Calculated properties

Calculations on Ni on Si's site at the 30° Shockley partial in Si (Fd-3m) (Burgers vector 1/6⟨112⟩, line along ⟨110⟩, glide plane (111), core structure: glide set, with its core atoms paired along the line, one defect per 15.4 Å of line) with r2SCAN (remark: this method missed its lab check) yield a defect–dislocation binding energy at E_F = E_V + 0.14 eV, positive for attraction of 1.01 eV and a defect–dislocation binding energy at E_F = E_V + 0.73 eV, positive for attraction of 1.06 eV. With HSE06 on r2SCAN geometries, we obtain for S on C's site at the Si core of the basal 30° Shockley partial in SiC (P63mc) (4H polytype, Burgers vector 1/3⟨1-100⟩, line along ⟨11-20⟩, glide plane (0001), core structure: glide set, with its core atoms paired along the line, one defect per 12.3 Å of line) (remark: the same calculation in r2SCAN missed its lab check in Si) a defect–dislocation binding energy at E_F = E_V + 0.72 eV, positive for attraction of 0.81 eV and a defect–dislocation binding energy at E_F = E_V + 2.96 eV, positive for attraction of 1.01 eV. Calculations on Nb_Rh at the 1/2⟨110⟩ edge dislocation in rhodium metal (Fm-3m) (1/2⟨110⟩(111) slip system, dislocation line along ⟨112⟩, one defect every 9.3 Å along the dislocation) with PBEsol (remark: the same calculation in r2SCAN missed its lab check in other metals) yield a defect–dislocation binding energy, positive for attraction of 0.47 eV. With RPBE on PBEsol geometries, we obtain for V_W at an edge dislocation with Burgers vector 1/2⟨111⟩ in tungsten (Im-3m) (1/2⟨111⟩(110) slip system, dislocation line along ⟨112⟩, one defect every 7.7 Å along the dislocation) (remark: the same calculation in r2SCAN missed its lab check) a defect–dislocation binding energy, positive for attraction of 2.20 eV. With r2SCAN on PBEsol geometries, we obtain for the Mo vacancy at the 1/2⟨111⟩ 71° mixed dislocation in molybdenum (Im-3m) (1/2⟨111⟩(110) slip system, dislocation line along ⟨111⟩, one defect every 8.1 Å along the dislocation) (remark: this method missed its lab check in other metals) a defect–dislocation binding energy, positive for attraction of 2.05 eV. Calculations on Li interstitial at the (a+c)-type threading dislocation of mixed character in gallium(III) nitride (P6₃mc) (b = 1/3⟨11-23⟩, line direction [0001], slip plane (1-100), lowest-energy core found, one defect every 10.4 Å along the line) with HSE06 on r2SCAN geometries (remark: the same calculation in r2SCAN missed its lab check in Si; may not be converged with the cell's size) yield a defect–dislocation binding energy for q = +1, positive for attraction of 1.68 eV. With PBEsol, we obtain for Fe_Cu at the 1/2⟨110⟩ edge dislocation in copper (Fm-3m) (1/2⟨110⟩(111) slip system, dislocation line along ⟨112⟩, one defect every 8.7 Å along the dislocation) (remark: the same calculation in r2SCAN missed its lab check; only the best place tried, as it's hardly bound or is repelled) a defect–dislocation binding energy, positive for attraction of 0.00 eV. Calculations on Ge-site Sb at a perfect (undissociated) screw dislocation in germanium (Fd-3m) (Burgers vector 1/2⟨110⟩, line along ⟨110⟩, core structure: glide set, reconstructed with a double period, one defect per 16.1 Å of line) with dielectric-dependent r2SCAN hybrid on r2SCAN geometries (remark: the same calculation in r2SCAN missed its lab check in Si; an electronic state is unsure) yield a defect–dislocation binding energy for q = +1, positive for attraction of 0.24 eV. With HSE06 on r2SCAN geometries, we obtain for the C vacancy at the perfect 60° dislocation in C (Fd-3m) (Burgers vector 1/2⟨110⟩, line along ⟨110⟩, glide plane (111), core structure: glide set, with a 5/7 ring and its core atoms paired along the line, one defect per 10.1 Å of line) (remark: the same calculation in r2SCAN missed its lab check in Si) a defect–dislocation binding energy at E_F = E_V + 0.05 eV, positive for attraction of 4.16 eV and a defect–dislocation binding energy at E_F = E_V + 4.3 eV, positive for attraction of 3.65 eV. Calculations on interstitial He at the 1/2⟨110⟩ edge dislocation in Ir (Fm-3m) (Burgers vector 1/2⟨110⟩, line along ⟨112⟩, glide plane (111), one defect per 9.4 Å of line) with PBEsol (remark: the same calculation in r2SCAN missed its lab check in other metals) yield a defect–dislocation binding energy, positive for attraction of 3.08 eV. Calculations on Si on Ga's site at the As core of the 90° Shockley partial in GaAs (F-43m) (Burgers vector 1/6⟨112⟩, line along ⟨110⟩, glide plane (111), core structure: glide set, with the double-period reconstruction, one defect per 16.0 Å of line) with HSE06 on r2SCAN geometries (remark: the same calculation in r2SCAN missed its lab check in Si; includes the potential of a charged line, which depends on the cell) yield a defect–dislocation binding energy for q = +1, positive for attraction of 0.04 eV. Calculations on C interstitial at the 1/2⟨111⟩ edge dislocation in tantalum metal (Im-3m) (1/2⟨111⟩(110) slip system, dislocation line along ⟨112⟩, one defect every 8.0 Å along the dislocation) with RPBE on PBEsol geometries (remark: the same calculation in r2SCAN missed its lab check) yield a defect–dislocation binding energy, positive for attraction of 0.45 eV. With RPBE on PBEsol geometries, we obtain for substitutional Zr solute on the Ru site at the core of a basal-slip ⟨a⟩ edge dislocation in ruthenium metal (P6₃/mmc) (1/3⟨11-20⟩(0001) slip system, line direction ξ = ⟨1-100⟩, 1 defect per 9.3 Å of line length) (remark: the same calculation in r2SCAN missed its lab check in other metals) a defect–dislocation binding energy, positive for attraction of 1.99 eV. Calculations on P on Al's site at the 1/2⟨110⟩ 60° dislocation in Al (Fm-3m) (Burgers vector 1/2⟨110⟩, line along ⟨110⟩, glide plane (111), one defect per 8.5 Å of line) with r2SCAN on PBEsol geometries (remark: this method missed its lab check) yield a defect–dislocation binding energy, positive for attraction of 0.41 eV. Calculations on Co on Ni's site at the 1/2⟨110⟩ edge dislocation in Ni (Fm-3m) (Burgers vector 1/2⟨110⟩, line along ⟨112⟩, glide plane (111), one defect per 8.7 Å of line) with RPBE (remark: the same calculation in r2SCAN missed its lab check) yield a defect–dislocation binding energy, positive for attraction of 0.03 eV.